Computed values

tetragonal LaIrAl6 [P4/mmm, #123]
functional: PET-OMAD-S (machine-learned potential)
G_Hill: 43.13 GPa
Hill-averaged Young's modulus: 110.7 GPa
stiffness matrix element C11: 140.2 GPa
stiffness matrix element C12: 54.42 GPa
stiffness matrix element C13: 62.15 GPa
stiffness matrix element C33: 130.3 GPa

orthorhombic K2PdSe2 [Cmc21, #36]
functional: SevenNet-0 (machine-learned potential)
volume: 28.8 A^3/atom

rhombohedral CdAl4As4Te [R3m, #160]
functional: HSE06
formation energy from the elements: -0.56 eV per atom

Ac2Lu2Te5S [Cm]
functional: PBEsol
ω_max(Γ) of the simulation cell: 214.2 cm-1
energy of mixing ΔE_mix (reference states: AcLuS3 and AcLuTe3, both in space group Cmcm): 48.52 meV per atom

trigonal Be3Cd3S5Se [P3m1, #156]
functional: PET-OMAD-S (machine-learned potential)
bulk modulus: 67 GPa

tetragonal ScLa2Y [I-4m2, #119]
functional: r2SCAN
product of resistivity and electron mean free path along the c direction: 17.28 10⁻¹⁶ Ω m²

tetragonal NiAuAgIn [I-4m2, #119]
functional: MACE-MPA-0 (machine-learned potential)
G_Hill: 24.98 GPa
Hill-averaged Young's modulus: 69.49 GPa
stiffness matrix element C11: 121.6 GPa
stiffness matrix element C12: 94.22 GPa
stiffness matrix element C13: 98.89 GPa
stiffness matrix element C33: 129.9 GPa

monoclinic ordered Sc0.5Al0.5N [C2/m, #12]
functional: PET-MAD-S 1.6 (machine-learned potential)
volume: 11.6 A^3/atom

cubic HfZrMoRh [F-43m, #216]
functional: HSE06
theoretical electronic band gap: 0.00 eV

rock-salt tin monophosphide [Fm-3m, #225]
functional: PET-OMAD-S (machine-learned potential)
remark: without LO-TO splitting
highest-frequency Γ mode without LO–TO splitting: 137 cm-1

Heusler TiCu2Al, uniaxial [110] strain of +3%
functional: EAM (force field)
energy relative to the unstrained structure: -1.048 meV per atom
uniaxial tensile stress (negative in compression): 0.003 GPa

Ag4LaY [F-43m]
functional: HSE06
formation energy from the elements: -0.17 eV per atom